DFT results

r2SCAN+rVV10 predicts that rubidium palladium carbide (Rb2PdC2) (space group Pbcn, No. 60) has a calculated density of 3.86 g/cm³ and a cohesive energy of 4.32 eV/atom. r2SCAN gives scandium beryllium germanide (ScBe2Ge2) (space group P-3m1, No. 164) a calculated density of 4.38 g/cm³, a cohesive energy of 4.13 eV/atom and a Fermi-level density of states of 0.324 per eV per atom. r2SCAN+rVV10 gives SnHf2N MAX phase (space group P63/mmc, No. 194) a calculated density of 12.36 g/cm³, a decomposition energy ΔEd (compound minus competing phases) of 66 meV atom⁻¹, a cohesive energy of 6.57 eV/atom and a Fermi-level density of states of 0.36 per eV per atom. r2SCAN+rVV10 gives barium calcium bromide (Ba2CaBr6) (space group P-62m, No. 189) a calculated density of 4.78 g/cm³ and a cohesive energy of 4.18 eV/atom. PBEsol predicts that LuSbTe (space group P4/nmm) has a calculated density of 9.00 g/cm³ and a Fermi-level density of states of 0.22 per eV per atom. PBEsol gives lanthanum rhodium germanide (LaRh2Ge2) (space group I4/mmm, No. 139) a calculated density of 8.94 g/cm³ and a Fermi-level density of states of 0.55 per eV per atom. r2SCAN+rVV10 predicts that Lu2IrSi3 (space group P6/mmm) has a calculated density of 9.62 g/cm³, a decomposition energy ΔEd (compound minus competing phases) of 17 meV atom⁻¹, a cohesive energy of 6.14 eV/atom and a Fermi-level density of states of 0.31 per eV per atom. r2SCAN gives L12 SnNi3 (space group Pm-3m, No. 221) a calculated density of 9.76 g/cm³, a decomposition energy ΔEd (compound minus competing phases) of 6 meV atom⁻¹, a cohesive energy of 4.43 eV/atom and a Fermi-level density of states of 0.53 per eV per atom. r2SCAN+rVV10 predicts that LiSbSe2 (space group Cm, No. 8) has a calculated density of 5.00 g/cm³, a decomposition energy ΔEd (compound minus competing phases) of 10 meV atom⁻¹ and a cohesive energy of 3.16 eV/atom. r2SCAN predicts that cerium zirconium oxide (CeZr2O6) (space group Pca21, No. 29) has a calculated density of 6.35 g/cm³, a decomposition energy ΔEd (compound minus competing phases) of 43 meV atom⁻¹ and a cohesive energy of 7.29 eV/atom. r2SCAN predicts that the Ba-Pd compound Ba2Pd (space group Pa-3, No. 205) has a calculated density of 5.11 g/cm³, a decomposition energy ΔEd (compound minus competing phases) of 38 meV atom⁻¹, a cohesive energy of 3.14 eV/atom and a Fermi-level density of states of 0.33 per eV per atom. r2SCAN+rVV10 gives lead iodide (PbI2) (space group Pnma, No. 62) a calculated density of 6.61 g/cm³, a decomposition energy ΔEd (compound minus competing phases) of 24 meV atom⁻¹ and a cohesive energy of 2.71 eV/atom. Measurements on PbI2 (P-3m1) find a cohesive energy of 2.02 eV per atom (heats of formation). Measurements on PbI2 (hexagonal, P-3m1) find a density of 6160 kg/m³ (298 K). r2SCAN predicts that the In-Pb-Bi compound InPb2Bi (space group R-3m, No. 166) has a calculated density of 10.13 g/cm³, a cohesive energy of 2.50 eV/atom and a Fermi-level density of states of 0.59 per eV per atom. r2SCAN+rVV10 predicts that KBH4 (space group P63mc) has a calculated density of 1.33 g/cm³, a decomposition energy ΔEd (compound minus competing phases) of 14 meV atom⁻¹ and a cohesive energy of 3.21 eV/atom. Measurements on KBH4 (Fm-3m) find a density of 1.17 g/cm³. r2SCAN+D4 predicts that H2AsIO4 (space group P2/c, No. 13) has a calculated density of 3.52 g/cm³ and a decomposition energy ΔEd (compound minus competing phases) of 62 meV atom⁻¹. r2SCAN gives WNiOs2 (space group Cmcm) a calculated density of 19.10 g/cm³, a decomposition energy ΔEd (compound minus competing phases) of -10 meV atom⁻¹, a cohesive energy of 7.28 eV/atom and a Fermi-level density of states of 0.43 per eV per atom. r2SCAN gives strontium platinum carbide (SrPtC3) (space group P6/mmm, No. 191) a calculated density of 7.03 g/cm³, a cohesive energy of 6.44 eV/atom and a Fermi-level density of states of 0.297 per eV per atom. rev-vdW-DF2 gives GeNCl (space group Pca21, No. 29) a calculated density of 3.40 g/cm³ and a decomposition energy ΔEd (compound minus competing phases) of 8 meV atom⁻¹. r2SCAN gives HgLi2SiTe4 (space group I-42m, No. 121) a calculated density of 5.11 g/cm³, a decomposition energy ΔEd (compound minus competing phases) of 5 meV atom⁻¹ and a cohesive energy of 2.71 eV/atom. r2SCAN gives OsP2 (space group P21/m) (no spin) a calculated density of 8.65 g/cm³ and a cohesive energy of 5.33 eV/atom. In experiments on OsP2 (orthorhombic, Pnnm), the density is 9.47 g/cm³. r2SCAN+rVV10 predicts that rubidium calcium chloride (Rb2CaCl4) (space group I4/mmm, No. 139) has a calculated density of 2.57 g/cm³, a decomposition energy ΔEd (compound minus competing phases) of 25 meV atom⁻¹ and a cohesive energy of 3.82 eV/atom. r2SCAN+rVV10 predicts that ScCrC2 (space group P63/mmc) has a calculated density of 4.86 g/cm³, a decomposition energy ΔEd (compound minus competing phases) of -8 meV atom⁻¹, a cohesive energy of 6.26 eV/atom and a Fermi-level density of states of 0.36 per eV per atom. r2SCAN+rVV10 predicts that MgK2GeCl6 (space group Fm-3m, No. 225) has a calculated density of 2.47 g/cm³, a decomposition energy ΔEd (compound minus competing phases) of 70 meV atom⁻¹ and a cohesive energy of 3.41 eV/atom. r2SCAN predicts that RaBaBi (space group I4/mmm) has a calculated density of 6.59 g/cm³, a decomposition energy ΔEd (compound minus competing phases) of 71 meV atom⁻¹, a cohesive energy of 2.82 eV/atom and a Fermi-level density of states of 0.43 per eV per atom. r2SCAN gives Li4Mg2AlSi (space group P3m1) a calculated density of 1.48 g/cm³, a cohesive energy of 2.40 eV/atom and a Fermi-level density of states of 0.229 per eV per atom. r2SCAN predicts that BaTaO3Br (space group Cmc21) has a calculated density of 6.40 g/cm³ and a cohesive energy of 6.27 eV/atom. r2SCAN+rVV10 gives Tl3OBr (space group Pnma, No. 62) (NM calculation) a calculated density of 8.34 g/cm³ and a cohesive energy of 2.89 eV/atom. r2SCAN predicts that La4O4BrCl3 (space group P4mm) has a calculated density of 5.52 g/cm³, a decomposition energy ΔEd (compound minus competing phases) of 3 meV atom⁻¹ and a cohesive energy of 6.15 eV/atom. r2SCAN predicts that TaBO4 (space group I41/amd, No. 141) has a calculated density of 8.00 g/cm³, a decomposition energy ΔEd (compound minus competing phases) of -68 meV atom⁻¹ and a cohesive energy of 7.18 eV/atom. In the lab, TaBO4 (I41/amd) shows a density of 7.86 g/cm³ (behierite). r2SCAN gives lithium silicide (LiSi8) (space group Imm2, No. 44) a calculated density of 2.32 g/cm³, a decomposition energy ΔEd (compound minus competing phases) of 107 meV atom⁻¹, a cohesive energy of 4.27 eV/atom and a Fermi-level density of states of 0.33 per eV per atom. r2SCAN gives ScRbP2O7 (space group R3m, No. 160) a calculated density of 3.05 g/cm³, a decomposition energy ΔEd (compound minus competing phases) of 39 meV atom⁻¹ and a cohesive energy of 5.70 eV/atom. r2SCAN+rVV10 predicts that the Cs-Au compound CsAu4 (space group P63/mmc, No. 194) has a calculated density of 9.28 g/cm³, a cohesive energy of 3.29 eV/atom and a Fermi-level density of states of 0.266 per eV per atom.